Simulation summary

* cyclo-C(CH$_{2}$CH$_{3}$)(SiH$_{2}$)CHCHCHCH/CoSi$_{2}$(110) (Co/Si termination): rev-vdW-DF2 longest Si–H bond in the adsorbed species 1.69 Å